Simulation summary

| formula | space group | case | functional | lowest q = 0 optical phonon frequency ν_opt (minus sign if imaginary) [cm-1] | direction-averaged optical dielectric constant | directionally averaged long-wavelength refractive index | refractive index difference n_e − n_o |
|---|---|---|---|---|---|---|---|
| ordered AlP₀.₅As₀.₅ | P3m1 | +1.5% equibiaxial strain in (0001), other strain components zero | GGA-PBEsol | 49.49 | 9.019 | 3.003 | -0.023 |